Simulation summary

Q: What does r²SCAN give for Mn2Co3Al in Cmmm (biaxial ε_∥ = +0.75%, (100) plane)?
A: The net moment is 1.35 μB/atom.